Calculated properties

formula, case, theory, remark, result
one added water molecule (whole or as two hydroxyls) in amorphous In-Ga oxide (In:Ga = 1:5), "Fermi level at the conduction band minimum, against water vapour", DD-PBE0, "a learned potential made the glass; not checked against measurements, and a related check on crystals missed; without dispersion", "standard deviation of the hydroxyl-pair formation energy over sites neighbouring voids, charge 0 0.29 eV; standard deviation of the molecular-configuration formation energy over sites neighbouring voids, charge 0 0.22 eV"
molecular O2 interstitial defect in amorphous InZnO (In/Zn = 2/1), "Fermi level at the conduction band minimum, against O2 gas", HSE06, "a learned potential made the glass; not checked against measurements, and a related check on crystals missed; without dispersion", site-to-site standard deviation of the formation energy E_f in the 0 charge state (sites beside voids) 0.34 eV
molecular O2 interstitial defect in amorphous InGaO (In/Ga = 3/1), "Fermi level at the conduction band minimum, against O2 gas", HISS, "a learned potential made the glass; not checked against measurements, and a related check on crystals missed; without dispersion", site-to-site standard deviation of the formation energy E_f in the 0 charge state (sites beside voids) 0.24 eV; site-to-site standard deviation of the formation energy E_f in the -1 charge state (sites beside voids) 0.40 eV; site-to-site standard deviation of the formation energy E_f in the -2 charge state (sites beside voids) 0.30 eV